an interstitial O2 molecule in amorphous In-Zn oxide (In:Zn = 1:1) (at a site beside a void where it rests at charge 0 as a triplet O2 molecule, with O bonded to no metal, and O bonded to no metal, Fermi level at the conduction band minimum, against O2 gas) was studied in r2SCAN (remark: a learned potential made the glass; not checked against measurements, and a related check on crystals missed; without dispersion; one site in one model), where its formation energy at charge 0 equals 2.00 eV and its formation energy at charge -1 equals 0.27 eV.

the O-site N dopant in amorphous InGaZnO (In/Ga/Zn = 5/1/6) (O site originally coordinated by two Zn (1.90, 1.93 Å) and one In (2.09 Å), Fermi level at the CBM, referenced to ½N2 and ½O2) was studied in HSE06 (remark: a learned potential made the glass; not checked against measurements, and a related check on crystals missed; a single hole may be bound too weakly; one site in one model), where its formation energy at charge 0 equals 4.58 eV.

an O vacancy in amorphous InGaZnO4 of low density (5.53 g/cm³) (mean over 4 sites with 2 In + 1 Ga around the O site, Fermi level at the conduction band minimum, against ½O2) was studied in HSE06 (remark: a learned potential made the glass; not checked against measurements), where its formation energy at charge +2 equals 3.52 eV.

Within r²SCAN+rVV10//rev-vdW-DF2, cyclo[CCCHCHCHCH] adsorbed on Mo/N-terminated β-Mo2N(001) (remark: the same calculation in rev-vdW-DF2 missed its lab check) is found to have a formation energy ΔEf with respect to gaseous CH4 and H2 of 5.92 eV.

Within HISS, vacant N site near the junction of Si3N4 with the (001) surface of Si (in a-Si3N4 1.6 Å from interface 2, at a site bound to 3 Si, Fermi energy at the Si valence-band edge, against the isolated N2 molecule) (remark: one site in one model; not checked against measurements) is found to have a formation energy of the defect with charge q = +1 of 1.88 eV, a formation energy of the defect with charge q = 0 of 4.21 eV and a formation energy of the defect with charge q = -1 of 6.37 eV.

interstitial O in amorphous In-Ga-Zn-O with an In:Ga:Zn atomic ratio of 1:3:2 (site hosting a peroxide anion at net defect charge 0, cation–O distances 1.89 Å (Ga) and 2.13 Å (In) for one atom, 1.93 Å (Ga) and 2.55 Å (In) for the other, electron chemical potential at the CBM, ½O2 reference state) was studied in DD-PBE0 (remark: a learned potential made the glass; not checked against measurements, and a related check on crystals missed; a single hole may be bound too weakly; one site in one model), where its formation energy at charge -1 equals -0.07 eV.

an interstitial O2 molecule in amorphous In-Ga-Zn oxide (In:Ga:Zn = 2:1:1) (at a site beside a void where it rests at charge 0 as a triplet O2 molecule, with O bonded to In at 2.61 Å, and O bonded to Zn at 2.30 Å, Fermi level at the conduction band minimum, against O2 gas) was studied in DD-PBE0 (remark: a learned potential made the glass; not checked against measurements, and a related check on crystals missed; without dispersion; one site in one model), where its formation energy at charge 0 equals 1.62 eV.

O_i in a-In2O3 (at a site where it rests at charge 0 as a peroxide ion, with O bonded to In at 2.17 Å, In at 2.46 Å, In at 2.46 Å, and O bonded to In at 2.12 Å, In at 2.22 Å, Fermi level at the conduction band minimum, against ½O2) was studied in r2SCAN (remark: a learned potential made the glass; not checked against measurements, and a related check on crystals missed; one site in one model; includes a lasting rearrangement of the glass), where its formation energy at charge 0 equals 0.77 eV and its formation energy at charge -2 equals 0.05 eV.

Co(cyclo[CCHCHCHCH]) adsorbed on Co/Si-terminated CoSi(100) was studied in RPBE//rev-vdW-DF2 (remark: the same calculation in rev-vdW-DF2 missed its lab check), where its formation energy referenced to solid Co and gas-phase CH4 and H2 equals 6.59 eV.

A neutral N vacancy in TiTaN2 [I41/amd] (an ordered alloy) was studied in PBEsol on r²SCAN geometries (remark: not checked against measurements), where its formation energy relative to N2 equals 2.62 eV.

Within HSE06 (relaxed in HSE06), fluorine interstitial (F_i) in amorphous In-Ga oxide with In:Ga = 1:2 (site occupied as fluoride at defect charge -1, F shared by two Ga cations 1.87 and 2.00 Å away, electron chemical potential at the CBM, ½F2 reference state) (remark: a learned potential made the glass; not checked against measurements; one site in one model) is found to have a formation energy at charge -1 of -2.63 eV.

Within RPBE//rev-vdW-DF2, NH2(ads) on C6H6-precovered Mo(110) with a C6H6 areal density of 1.7 × 10^14 cm⁻² (1.75 nm² of surface per periodic cell) (remark: the same calculation in rev-vdW-DF2 missed its lab check on clean surfaces) is found to have a formation energy ΔEf with respect to gaseous NH3 and H2 of -0.47 eV.

Within HSE06 (relaxed in HSE06), self-trapped holes (a peroxide at charge +2) in amorphous In-Ga-Zn oxide (In:Ga:Zn = 4:2:3) (mean over sites at the top of the valence band, Fermi level at the conduction band minimum, against the perfect film) (remark: a learned potential made the glass; not checked against measurements, and a related check on crystals missed) is found to have a formation energy at charge +2 of 2.93 eV and a formation energy at charge +1 of 1.64 eV.

one added water molecule (whole or as two hydroxyls) in amorphous In-Zn oxide (In:Zn = 5:1) (mean over sites beside voids, Fermi level at the conduction band minimum, against water vapour) was studied in HSE06 (remark: a learned potential made the glass; not checked against measurements, and a related check on crystals missed; without dispersion), where its formation energy (charge 0, as two hydroxyls) equals -1.17 eV and its formation energy (charge 0, as a whole molecule) equals -0.45 eV.

Ti(CH3)2Cp adsorbed on Al-terminated Al3Ti(110) was studied in r²SCAN+rVV10//rev-vdW-DF2 (remark: the same calculation in rev-vdW-DF2 missed its lab check; may include the slab's own magnetism), where its formation energy referenced to solid Ti and gas-phase CH4 and H2 equals 5.64 eV.

oxygen interstitial (O_i) in amorphous In-Ga oxide with In:Ga = 3:1 (site geometry at q = 0: peroxide, O(1)–Ga 2.07 Å, O(1)–In 2.25, 2.61 Å, O(2)–In 2.05, 2.19 Å, EF = EC, ½O2 reference) was studied in HISS (remark: a learned potential made the glass; not checked against measurements, and a related check on crystals missed; one site in one model), where its formation energy at charge 0 equals 0.93 eV and its formation energy at charge -2 equals -1.09 eV.